Calculated properties

When monoclinic KNaLiTlF<sub>6</sub> (P2<sub>1</sub>, No. 4) is calculated with derived from HSE06, and from the study of self-trapping (r²SCAN, with the carrier's self-interaction removed), with any spin-orbit correction, the theoretical electron polaron level relative to the valence band maximum, with any spin-orbit correction to E<sub>g</sub> is 2.36 eV.

We ran derived from HSE06, and from the study of self-trapping (r²SCAN, with the carrier's self-interaction removed), with any spin-orbit correction on SnWO4 (P213) and found that its theoretical electron polaron level relative to the valence band maximum, with any spin-orbit correction to E<sub>g</sub> is 2.10 eV.

When LaTiClF6 (P4/nmm) is calculated with derived from HSE06, and from the study of self-trapping (r²SCAN, with the carrier's self-interaction removed), with any spin-orbit correction, the theoretical electron polaron level relative to the valence band maximum, with any spin-orbit correction to E<sub>g</sub> is 1.62 eV.

We ran derived from HSE06, and from the study of self-trapping (r²SCAN, with the carrier's self-interaction removed), with any spin-orbit correction on rhombohedral TlY<sub>3</sub>O<sub>6</sub> (R-3, No. 148) and found that its theoretical electron polaron level relative to the valence band maximum, with any spin-orbit correction to E<sub>g</sub> is 1.86 eV.